Calculated properties

Crystal  Symmetry  System  Method  Remark  Result
MgCdSi₂As₂P₂  C2  superlattice, 1/1 stacking  PBEsol  -  directional harmonic mean hole mass ⟨1/m_h*⟩⁻¹ 0.269 m_0
BaSrZrTiO₆  Pmm2  superlattice, 2/2 stacking  LAK  doubtful  directional harmonic mean hole mass ⟨1/m_h*⟩⁻¹ 1.467 m_0
PbHfO3  P4mm  -  PBE  -  directional harmonic mean hole mass ⟨1/m_h*⟩⁻¹ 0.562 m_0
H₂Cd₂O₂BrCl  P3m1  superlattice, 1/1 stacking  PBEsol  -  directional harmonic mean hole mass ⟨1/m_h*⟩⁻¹ 0.841 m_0; isotropic shear modulus μ (Hill approximation) 14.29 GPa; Young's modulus (Voigt–Reuss–Hill average) 38.41 GPa; Γ-point frequency of the computational cell's topmost phonon branch 3571 cm-1